Calculated properties

Compound	Symmetry	Case	Theory	Computed energy band gap [eV]
Sc5N4P	I4/m	(001) surface, 7.1 Å film	LDA	0.00
Ta3C2N	R32	-	LAK	0.00
ZnIn₂Te₃Se	Cm	-	PBE	0.63
Hf3W3C2N4	P321	-	PBE	0.00